Calculated properties

Crystal & Space group & Theory & Remark & Result \\
\hline
CaFe$_{2}$Ga$_{9}$ & P6/mmm, No. 191 & DFT (r2SCAN) & - & mean spins with what they induce (Fe) 0.84 μB \\
V6MnAl & Pm-3 & DFT (r2SCAN) & - & mean spins with what they induce (V) 0.42 μB; mean spins with what they induce (Mn) 2.42 μB \\
CuZn$_{2}$WO$_{6}$ & P1, No. 1 & r2SCAN+U & - & mean spins with what they induce (Cu) 1 μB \\
MnGe$_{2}$ & C2/m, No. 12 & DFT (r2SCAN) & - & mean spins with what they induce (Mn) 2.6 μB \\
FeO & C2/c & DFT (r2SCAN) & - & mean spins with what they induce (Fe) 3.87 μB \\
Co(NO$_{3}$)$_{2}$·2H$_{2}$O & P2$_{1}$/c, No. 14 & r2SCAN+U+rVV10 & - & mean spins with what they induce (Co) 3 μB \\
DyFe2Si2 & I4/mmm & DFT (r2SCAN) & - & mean spins with what they induce (Fe) 2.5 μB \\
6H-Ba$_{3}$InRu$_{2}$O$_{9}$ & - & DFT (r2SCAN) & - & mean spins with what they induce (Ru) 2.5 μB \\
SrRhO$_{3}$ & Cmcm, No. 63 & DFT (r2SCAN) & - & mean spins with what they induce (Rh) 1 μB \\
brownmillerite-type Ca$_{2}$MnAlO$_{5}$ & - & DFT (r2SCAN) & - & mean spins with what they induce (Mn) 3.99 μB \\
BaFe$_{2}$C$_{2}$ & I4/mmm, No. 139 & DFT (r2SCAN) & With all its spins parallel, the crystal lies 55 meV per spin above this order in r2SCAN, which is far less than in the model. So its spins don't follow the model, and none of these values can be relied on & mean spins with what they induce (Fe) 1.49 μB \\
RbFeTc$_{2}$O$_{8}$ & P$\bar{3}$m1, No. 164 & DFT (r2SCAN) & - & mean spins with what they induce (Fe) 2.99 μB \\
SrMn(SeO$_{4}$)$_{2}$ & R$\bar{3}$, No. 148 & r2SCAN+U & - & mean spins with what they induce (Mn) 5 μB \\
TiMnIrAl & I$\bar{4}$m2, No. 119 & DFT (r2SCAN) & - & mean spins with what they induce (Mn) 3.88 μB \\
MnCrVO$_{4}$ & Imma, No. 74 & DFT (r2SCAN) & - & mean spins with what they induce (Mn) 4.83 μB; mean spins with what they induce (Cr) 2.9 μB; mean spins with what they induce (V) 1.9 μB \\
Zr$_{2}$CrSi$_{2}$ & P4/mbm, No. 127 & DFT (r2SCAN) & With all its spins parallel, the crystal lies 13 meV per spin above this order in r2SCAN, which is far less than in the model. So its spins don't follow the model, and none of these values can be relied on & mean spins with what they induce (Cr) 2.64 μB \\
La2MgNbO6 & P21/c & DFT (r2SCAN) & - & mean spins with what they induce (Nb) 1 μB \\
FePO4·H2O & C2/c & r2SCAN+U & - & mean spins with what they induce (Fe) 5 μB \\
V$_{6}$MnFe & Pm$\bar{3}$, No. 200 & DFT (r2SCAN) & - & mean spins with what they induce (V) 0.41 μB; mean spins with what they induce (Mn) 2.4 μB; mean spins with what they induce (Fe) 1.73 μB \\
Ba$_{2}$MgRhO$_{6}$ & Fm$\bar{3}$m, No. 225 & DFT (r2SCAN) & - & mean spins with what they induce (Rh) 2.84 μB \\
VCrB & Cmcm, No. 63 & DFT (r2SCAN) & With all its spins parallel, the crystal lies 55 meV per spin above this order in r2SCAN, which is far less than in the model. So its spins don't follow the model, and none of these values can be relied on & mean spins with what they induce (V) 0.62 μB; mean spins with what they induce (Cr) 1.76 μB \\
InRuSbO$_{6}$ & P4$_{2}$nm, No. 102 & DFT (r2SCAN) & - & mean spins with what they induce (Ru) 2 μB \\
Ba$_{3}$Fe$_{3}$Se$_{7}$ & P6$_{3}$mc, No. 186 & DFT (r2SCAN) & With all its spins parallel, the crystal lies 246 meV per spin above this order in r2SCAN+rVV10, which is far more than in the model. So its spins don't follow the model, and none of these values can be relied on & mean spins with what they induce (Fe) 4.17 μB \\
Mg$_{3}$Cr$_{3}$O$_{8}$ & R$\bar{3}$m, No. 166 & DFT (r2SCAN) & - & mean spins with what they induce (Cr) 2.66 μB \\